Task: estimate the HSE result for vanadium incorporated on the germanium sublattice in rutile GeO2 in P42/mnm, No. 136 (substitution level 1/8).
Answer: a-axis lattice constant 4.409 Å, cell parameter along the c axis 2.877 Å, average distance from the impurity site to the 6 nearest atoms 1.907 Å and ΔV/V (per-atom volumes) 0.528 %

Task: estimate the r2SCAN+SOC result for a neutral platinum monovacancy (12-fold site) in Pt5InBi in P4/mmm, No. 123 (28-atom cell, chemical potentials of the pure elements) (remark: doubtful: it includes the strain energy of another functional's geometry).
Answer: E_form 0.56 eV

Task: estimate the HSE result for a neutral indium antisite on the gallium site (next to 1 As and 3 P) in In2GaP2As in Cm, No. 8 (36-atom host supercell).
Answer: calculated largest eigenvalue gap in the neighborhood of the Fermi level 1.252 eV and calculated E_LUMO − E_HOMO 1.252 eV

Task: estimate the PET-MAD-S 1.6 (machine-learned potential) result for a neutral Pb vacancy in Pb2SnSe2Te in P-3m1 (24-atom cell, from the pure elements).
Answer: E_form 1.38 eV